First-principles data

r2SCAN run on Yb3Mg2Ga (P-3m1, no. 164) finished: formation energy from the elements = -0.26 eV/atom
r2SCAN run on SrB2C6 (P6/mmm, no. 191) finished: net magnetization = 0.00 μ_B/atom
r2SCAN run on PbMo6Se8 Chevrel phase finished: formation energy from the elements = -0.61 eV/atom
r²SCAN+rVV10 run on Ra2PbSn2S5 (Pc, no. 7) finished: theoretical band gap = 1.68 eV
r²SCAN+rVV10 run on CdP4 (P21/c) finished: net magnetization = 0.00 μ_B/atom
r²SCAN+rVV10 run on MgNi2Se4 (C2/m) (remark: the magnetic order is undecided) finished: net magnetization = 0.29 μ_B/atom
r²SCAN+U run on Ca2CoO4 (Fd-3m) finished: net magnetization = 0.00 μ_B/atom
r²SCAN+rVV10 run on barium titanium sulfide (BaTiS3) (P63/mmc, no. 194) finished: formation energy from the elements = -1.96 eV/atom